DFT results

Q: What does r2SCAN give for Zr<sub>12</sub>Cu<sub>5</sub>N<sub>18</sub> [P-62m, hexagonal]?
A: The mass per unit volume is 5.82 g/cm3, the decomposition energy ΔE<sub>d</sub> (compound minus competing phases) is 92 meV per atom, the cohesive energy (E<sub>coh</sub>) is 6.32 eV/atom and the D(E<sub>F</sub>) is 0.39 per eV per atom.

Task: estimate the r2SCAN result for CsSc6Fe2Os2Te2 [P4/mmm].
Answer: bulk modulus B 44 GPa

Q: What does r2SCAN give for LiNb<sub>2</sub>O<sub>4</sub>H [P2<sub>1</sub>/m, monoclinic]?
A: The formation energy from the elements is -2.33 eV/atom.

Task: estimate the HSE06 result for ZrTi4WO13 [C2/m].
Answer: calculated E<sub>g</sub>^dir 3.47 eV

Q: What does PBEsol give for the (0001) Pt<sub>3</sub>CsS<sub>4</sub> surface [P6/mmm, hexagonal]?
A: The surface formation energy is 0.04 J m-2.

Task: estimate the r2SCAN result for W<sub>6</sub>HfMnLa<sub>2</sub>O<sub>24</sub> [P1, triclinic].
Answer: average volume per atom 13.8 Å³ per atom

Task: estimate the r2SCAN result for the (101) surface of YNiGa [Pnma] (no spin).
Answer: surface formation energy 1.15 J m-2

Task: estimate the r2SCAN+rVV10 result for Zn<sub>4</sub>Sb<sub>2</sub>Te<sub>3</sub> [P222<sub>1</sub>, orthorhombic].
Answer: average volume per atom 29.6 Å³ per atom

Q: What does r2SCAN give for Pd<sub>3</sub>Y<sub>4</sub> [I-43d, cubic]?
A: The net magnetic moment μ is 0.00 μ_B/atom.

Task: estimate the r2SCAN result for Nb<sub>3</sub>Ag<sub>2</sub>Se<sub>6</sub> [Pbcn, orthorhombic].
Answer: bulk modulus B 67 GPa

Q: What does r2SCAN give for Al<sub>3</sub>OsZr<sub>2</sub> [P6<sub>3</sub>/mmc, hexagonal]?
A: The formation energy from the elements is -0.68 eV/atom.

Q: What does r2SCAN+rVV10 give for monoclinic PbTa2N2Cl6 [C2/m]?
A: The average volume per atom is 21.9 Å³ per atom.

Task: estimate the r2SCAN+rVV10 result for HfCs<sub>2</sub>O<sub>3</sub> [Cmcm, orthorhombic].
Answer: bulk modulus B 52 GPa

Task: estimate the r2SCAN (on a learned potential's structures, which DFT didn't relax again where its forces were small, with any size correction from that potential's own relaxations) result for CrGa<sub>2</sub>La<sub>3</sub>O<sub>9</sub> [C2, monoclinic] (ion: O, by: vacancy, directions: 3) (remark: here with no correction for the supercell's size).
Answer: oxygen vacancy migration energy for three-dimensional diffusion 0.54 eV

Q: What does r2SCAN give for Li2Ba2Mg2Al2GeSiN8 [C2]?
A: The average volume per atom is 12.6 Å³ per atom.

Q: What does r2SCAN give for Nb<sub>2</sub>Ti<sub>2</sub>AuRbO<sub>10</sub> [P2<sub>1</sub>/m, monoclinic]?
A: The bulk modulus B is 80 GPa.

Q: What does r2SCAN give for Zr<sub>5</sub>CsO<sub>2</sub>N<sub>4</sub> [P-3m1, trigonal]?
A: The net magnetic moment μ is 0.00 μ_B/atom.

Q: What does r2SCAN give for the (201) Rh<sub>2</sub>BeO<sub>4</sub> surface [Pnma, orthorhombic] (remark: may be polar)?
A: The surface formation energy is 2.13 J m-2.

Q: What does HSEsol give for Sc<sub>3</sub>YO<sub>6</sub> [Ia-3, cubic]?
A: The formation energy from the elements is -3.80 eV/atom.

Task: estimate the HSE06 result for YBiO4 [P2/c].
Answer: calculated band gap E<sub>g</sub> 2.15 eV

Task: estimate the r2SCAN result for HfMgSr<sub>3</sub>Si<sub>3</sub>O<sub>12</sub> [Ia-3, cubic].
Answer: bulk modulus B 138 GPa

Q: What does HSE06 give for AlBe<sub>3</sub>N<sub>3</sub> [R3m, rhombohedral]?
A: The calculated E<sub>g</sub>^dir is 6.46 eV.

Task: estimate the r2SCAN result for CaMgAl4C4 [P-3m1].
Answer: G-modulus 108 GPa and E-modulus 256 GPa

Task: estimate the r2SCAN result for NaPd3 [Pm-3m].
Answer: average volume per atom 15.6 Å³ per atom